First-principles data

Cd₃PbS₄(010) slab in Cm, #8, 8.4 Å film by HISS+SOC -> theoretical smallest direct gap 2.651 eV
CuGe2As3 in Cc, (010) surface, 5.9 Å film by vdW-DF2 -> theoretical bandgap 0.0 eV
CoIr₂Ni in I4/mmm, #139 by HISS (remark: doubtful: the cells may be in different spin or electronic states, so their differences needn't come from the stated change) -> average DOS within approximately ±0.4 eV of the Fermi level 0.536 states/eV per atom, spin polarization near the Fermi level 0.52 %
LaNiP₂Rh(100) slab in P4/nmm, #129, 10.2 Å film by PET-OMat-S (machine-learned potential) -> E_surf 1.0 J/m²
DyCuAs2 in P4/nmm, (100) surface, 3.9 Å film by DFT-PBEsol (remark: doubtful: the reference from which the result counts may be unsound) -> E_surf 1.1 J/m²
Cd₃GeIn₂O₈ in P1, #1, gallium at the cadmium position (site 1 of 3), 1 in 6 by DFT-PBEsol -> substitution energy -2.0 eV
NiCu2Al4 in I4/mmm, neutral Al-on-Ni antisite, 28-atom cell by OFR2 -> average DOS within approximately ±0.4 eV of the Fermi level 0.261 states/eV per atom
ordered Cs₁.₅Rb₀.₅KSb in P3m1, #156, barium at the potassium position (site 1 of 2), 1 in 8 by hybrid DFT (HSE06) -> theoretical maximum gap around the Fermi energy 0.283 eV, largest local magnetic moment (spin contribution) 0.063 μ_B
AuSr₂ in Pnnm, #58, neutral gold monovacancy, 24-atom cell, Au-rich by PET-MAD-S 1.6 (machine-learned potential) -> defect formation enthalpy ΔH_f 1.6 eV
Ge₂HfRh₃(101̄0) slab in P6₃/mmc, #194, 3.7 Å film by mTASK -> electron work function 4.1 eV
Ba₂S₂Se₂Ta in I4/mmm, #139 by r2SCAN+rVV10 -> volume 27 Å3/atom
Ag₅Al(101̄0) slab in P6̄2m, #189, 17.1 Å film by DFT (r2SCAN) -> average nearest-neighbor distance ⟨d_NN⟩ 2.792 Å, separation of the film's two opposite outermost atomic planes 15.76 Å, shortest nearest-neighbor distance 2.712 Å
PScSr, thin (100)-oriented layer, about 10 Å thick (on the ordered crystal's own axes) by HSE12s+SOC -> average DOS within approximately ±0.2 eV of the Fermi level 0.544 states/eV per atom
Co₂Ga₂Sn(0001) slab in P3̄m1, #164, 4.9 Å film by mBEEF (remark: doubtful: it includes the strain energy of another functional's geometry) -> E_surf 1.5 J/m²
Ir₅Ta₃ in Cmmm, #65, silver at the iridium position (site 1 of 3), 1 in 20 by hybrid DFT (HSE06) -> average DOS within approximately ±0.4 eV of the Fermi level 0.478 states/eV per atom
MoS₂Se₂Sn in P1, #1, antimony at the sulfur position (site 1 of 4), 1 in 12 by PET-OMat-S (machine-learned potential) (remark: doubtful: it includes the strain energy of another functional's geometry) -> substitution energy 0.1 eV
Na2LiTaS4 in P-42m, W substituting for Ta, 1 in 4 by DFT (r2SCAN) -> substitution energy 2.6 eV
Ca2SnTe3 in Immm by HISS -> average electron effective mass 0.13 mₑ
CuTaTi(100) slab in P4/nmm, #129, 6.4 Å film by r2SCAN+D3(BJ) -> average DOS within approximately ±0.2 eV of the Fermi level 0.923 states/eV per atom
CoSn₄(110) slab in Ccce, #68, 5.4 Å film by HSEsol -> average DOS within approximately ±0.2 eV of the Fermi level 0.431 states/eV per atom
CuPd₈Si₂(001) slab in Immm, #71, 11.4 Å film by TASK -> average DOS within approximately ±0.2 eV of the Fermi level 0.333 states/eV per atom
ClHOTh in R3̄m, #166, isolated sheet, 1 layer by HISS -> electron affinity 3.1 eV
LaMnFeSi2 in I-4m2 by hybrid DFT (HSE06) -> net magnetic moment μ 1.3 μ_B/atom
Ba₂GaPt in R3m, #160 by r2SCAN+D3(BJ)-ATM -> volume 38 Å3/atom
HCdOF, (010) film, about 11 Å thick (on the ordered crystal's own axes) by hybrid DFT (HSE06) -> theoretical bandgap 3.8 eV
AlCu₄Zn in C2/m, #12 by hybrid DFT (HSE06) (remark: doubtful: it includes the strain energy of another functional's geometry) -> ΔE_f -0.1 eV/atom
Pd₂Ti in I4/mmm, #139, germanium at the palladium position, 1 in 18 by DFT-PBEsol -> average DOS within approximately ±0.4 eV of the Fermi level 0.580 states/eV per atom
Al₂Au₅ in P1̄, #2 by DFT-PBEsol -> average DOS within approximately ±0.4 eV of the Fermi level 0.284 states/eV per atom
OSeU(100) slab in P4/nmm, #129, 7.6 Å film by DFT-PBEsol -> net magnetic moment μ 0.7 μ_B/atom
BaCa₂P₂(101̄1) slab in P3̄m1, #164, 3.6 Å film by vdW-DF2 (remark: doubtful: it includes the strain energy of another functional's geometry) -> E_surf 0.5 J/m²
Mo₃NbS₈, isolated sheet by DFT-PBEsol -> average DOS within approximately ±0.4 eV of the Fermi level 0.336 states/eV per atom
Ag₄Zn₅ in I4/mmm, #139, gold at the zinc position (next to 4 Ag and 8 Zn), 1 in 15 by DFT-PBEsol -> substitution energy -0.2 eV